DFT results

GaAlNP [Cm], S_{P} defect (site 2 of 3), substitution level 1/9
functional: HSE06 hybrid DFT
calculated largest eigenvalue gap in the neighborhood of the Fermi level: 0.915 eV
calculated electronic gap between occupied and empty levels: 0.000 eV

TiGeO₄ [P2₁2₁2], Si_{Ge} defect, substitution level 1/8
functional: GW (G₀W₀@r2SCAN)
calculated largest eigenvalue gap in the neighborhood of the Fermi level: 3.952 eV
calculated electronic gap between occupied and empty levels: 3.952 eV